Computed values

IrO2 [P42/mnm], interstitial Ar, under 1 bar of Ar, if no compound forms by r²SCAN (remark: not checked against measurements) => log10 of the solubility in Ar atoms per host atom (100 °C) -132.2, log10 of the solubility in Ar atoms per host atom (400 °C) -76.6, log10 of the solubility in Ar atoms per host atom (800 °C) -50.8
AlTiN2 [I41/amd], Ar at an interstitial site, kick-out configuration with Ar on the N site, P_Ar = 1 bar, in the absence of compound formation by PBEsol on rescaled r2SCAN geometries (remark: not checked against measurements; the small cell strains the interstitial, raising its energy) => log10 of the solubility in Ar atoms per host atom (100 °C) -186.5, log10 of the solubility in Ar atoms per host atom (400 °C) -106.6, log10 of the solubility in Ar atoms per host atom (800 °C) -69.5